{"formula": "tetragonal Rh4Co2In2BC", "sg": "No. 139", "xc": "DFT-PBEsol", "transverse sound velocity v_t of the polycrystalline aggregate [km/s]": 3.096, "elastic-constant Debye temperature T_D [K]": 441.4}
{"formula": "tetragonal Co2NbGe2", "sg": "No. 139", "xc": "DFT-r2SCAN", "DOS within ~0.2 eV of E_F [states/eV per atom]": 0.555}